Q: What does LDA give for a (100)-oriented surface of Sr2ZrTiO6 [I4/m] (d_slab = 11.4 Å)?
A: The CBM depth below vacuum is 3.57 eV.

Task: estimate the HSE06@PBE result for HfSn3O8 [P2/m].
Answer: computed energy gap 3.38 eV

Task: estimate the PBEsol result for C substituting for B in W2B [I4/mcm] (25% C).
Answer: lattice constant a 5.495 angstrom, lattice parameter c 4.788 angstrom, average distance from the dopant site to its 10 nearest neighbors 2.360 angstrom and change in average atomic volume -0.914 %

Q: What does PBE give for a (11-20)-oriented surface of NaCrSe2 [R-3m] (d_slab = 5.7 Å)?
A: The E_surf is 0.65 J m-2.

Q: What does LDA give for a sheet of SnSTe [P3m1] (1 layer) (remark: doubtful: it includes the strain energy of another functional's geometry)?
A: The heat of formation is -0.17 eV atom⁻¹.

Q: What does LDA give for YZnAsO [P4/nmm] (remark: doubtful: it includes the strain energy of another functional's geometry)?
A: The heat of formation is -1.98 eV atom⁻¹.

Q: What does PBE give for the (10-10) surface of Mg2Zn [P-62m] (9.3 Å film)?
A: The workfunction is 3.60 eV.

Q: What does PBE give for a (001)-oriented surface of B20 NiSi [P213] (d_slab = 6.8 Å)?
A: The mean NN distance is 2.325 angstrom, the slab thickness between the outermost nuclei is 5.359 angstrom and the shortest interatomic distance is 2.294 angstrom.